| Formula | Space group | Case | observed | Functional | Remark | Calculated band-gap energy [eV] |
|---|---|---|---|---|---|---|
| Ni<sub>3</sub>CuAl<sub>3</sub> (11-20) surface | R3m | 4.0 Å thick layer | - | PBEsol+DMFT | - | 0.00 |
| VNbO<sub>4</sub> (100) surface | Cmm2 | 9.9 Å thick layer | - | GAM | - | 0.00 |
| InAl<sub>3</sub>As<sub>3</sub>P | Pm | - | - | DFT (r2SCAN) | - | 1.54 |
| RbAgS<sub>3</sub> (001) surface | C2/c | 14.0 Å thick layer | - | hybrid DFT (HSE06) | - | 2.59 |
| η-uranic oxide (100) surface | - | 13.0 Å thick layer | bulk UO3 (phase not stated): band gap 2.3 eV | hybrid DFT (HSE06) | - | 3.68 |
| PbSn<sub>2</sub>Te<sub>3</sub> (100) surface | Immm | 6.7 Å thick layer | - | hybrid DFT (HSE06) | - | 0.00 |
| InAlTe<sub>3</sub> (010) surface | P2<sub>1</sub>/c | 16.2 Å thick layer | - | hybrid DFT (HSE06) | doubtful: the cells may differ in a second way, such as a distortion that only some of them made, so their differences needn't come from the stated change | 1.57 |
| Sc<sub>2</sub>TaNbGe<sub>2</sub> | P-4m2 | - | - | HSEsol | - | 0.00 |
| BaPtGa<sub>2</sub> (11-20) surface | R-3m | 8.6 Å thick layer | - | DFT-PBEsol | - | 0.00 |
| BaMgAg<sub>2</sub>In (100) surface | I-4m2 | 4.5 Å thick layer | - | DFT-PBEsol | - | 0.00 |
| Mg<sub>2</sub>RhAu (110) surface | Fm-3m | 4.5 Å thick layer | - | hybrid DFT (HSE06) | - | 0.00 |
| V<sub>2</sub>WSi<sub>5</sub>Ge | C2 | - | - | hybrid DFT (HSE06) | - | 0.00 |